Simulation summary

[r2SCAN+rVV10] hydroxylated monoclinic HfO2(001) (bridging OH density 7.6 nm⁻²), band of the O-H stretch of OH bonded to two Hf (3 modes per cell) at the reacting site before the step O-H* + MoO2Cl2 → O-MoO2Cl* + HCl, simulation cell of 1.1 nm²: average length of the stretching bonds = 0.961 angstrom, Cartesian IFC between the bonded atoms in the bond direction = 49.6 eV/Å²
[PBE0-D3(BJ)/SMD//B3LYP-D4] water attack on cluster-modeled SiO2 (Si(OH)2F-OSi(OH)3) with Si-O bond rupture in aqueous solution, 1 extra explicit H2O, pure water, associative mechanism (remark: this method missed its lab check): ΔG of the reactant complex vs. separated reactants (25 °C) = -1.9 kJ mol⁻¹, free energy of the Si–O bond-forming transition state TS1 relative to the isolated reactants at 25 °C = 42.9 kJ mol⁻¹, ΔG for forming the first intermediate, an adduct, from the separate reactants at 25 °C = 36.1 kJ mol⁻¹, G(TS2, 2 H transfers) − G(separated reactants) at 25 °C = 74.1 kJ mol⁻¹, Gibbs free energy of the second intermediate (adduct) relative to the separated reactants at 25 °C = 54.7 kJ mol⁻¹, relative Gibbs energy of the post-reaction complex (25 °C, separated reactants as zero) = 20.7 kJ mol⁻¹
[r2SCAN+rVV10] perovskite GdScO3, (110) film at 0% biaxial strain, space group P-1, pseudocubic axes a ≤ b (remark: not checked against measurements): lattice parameter a = 3.949 angstrom, lattice parameter b = 3.950 angstrom, c lattice parameter = 3.949 angstrom, Vf.u. = 61.56 Å³, average cation–anion–cation bond angle between linked octahedra = 141.4 deg, maximum deviation of the cell angles from 90° = 1.4 deg
[r2SCAN+rVV10] amorphous SiO2 with a surface OH density of 4.1 nm⁻², C atom (in a molecule with no bond to the surface; bonded to 3 H and C; one of 3 alike) of intact adsorbed tBuOH, adsorption density 0.69 nm⁻² (remark: one small patch, and a learned potential made the glass; the surface is metastable, as it has a lower form): carbon–hydrogen bond length = 1.09 angstrom, r(C-C) = 1.52 angstrom, height along the surface normal, measured from the adsorbate-free slab's topmost heavy atom = 1.5 angstrom
[HSE06 on r2SCAN geometries] amorphous InGaO_x (In/Ga = 1/5), O atom (bonded to 1 In and 3 Ga; 3.59 Å from the defect) at an O vacancy (charge +2; the missing O was bonded to 1 In and 2 Ga; nearest metals Ga at 2.5 Å, In at 2.7 Å, In at 3.4 Å, Ga at 3.6 Å and Ga at 3.7 Å) (remark: such values missed their lab check; a learned potential made the glass; includes a lasting rearrangement of the glass): nuclear quadrupole coupling constant C_Q of ¹⁷O = 3.36 MHz
[DFT (r2SCAN)] non-crystalline In–Ga–Zn oxide with [In]:[Ga]:[Zn] = 1:3:6, O atom (bonded to 1 Ga and 2 Zn; to 1 Ga and 3 Zn without the defect; 2.86 Å from the defect) at an O vacancy with one H 4.0 Å away (charge -1; as H on metal; the missing O was bonded to 2 Ga and 2 Zn; the metals nearest to the vacant site are Ga at 1.3 Å, Zn at 1.8 Å, Zn at 2.0 Å, Zn at 3.1 Å and Ga at 3.6 Å) (remark: not checked against measurements; a learned potential made the glass; metals trap two of the electrons, and in HSE06 such forms are almost never as stable as charge +1; includes a lasting rearrangement of the glass; without the cell's charged background, about 0.2 eV higher per unit of positive charge; with the core hole its sign may differ): O 1s binding energy shift without final-state effects, relative to the O average in the defect-free film = -0.83 eV, initial-state contribution to the O 1s binding energy shift, referenced to the same atom with no defect present = -0.34 eV
[DD-r2SCAN] corundum (Al2O3), substitutional arsenic on the oxygen site (As_O), spin state with total moment 0 μB for defect charge +1 and 1 μB for defect charge 0 (remark: a lower electronic state was found; such values missed their lab check): E(q = +1, Req of q = 0) − E(q = +1, Req of q = +1) = 1.82 eV, E(q = 0, Req of q = +1) − E(q = 0, Req of q = 0) = 2.74 eV
[r2SCAN ΔSCF] beta-Ga2O3, germanium-aluminum pair (Ge_Ga–Al_Ga), charge +1, on the Ga site with 6 O at 1.94 to 2.07 Å and the Ga site with 4 O at 1.84 to 1.87 Å, atom: Ge with 4 O at 1.77 to 1.78 Å, part of the defect (remark: such values missed their lab check): Ge 2p XPS chemical shift vs. Ge on the Ga site (q = +1) = 0.00 eV, initial-state component of the Ge 2p XPS chemical shift, referenced to germanium substituting for gallium in the +1 charge state = -0.02 eV, Ge 2p XPS shift due to final-state effects (referenced to germanium substituting for gallium in the +1 charge state) = 0.02 eV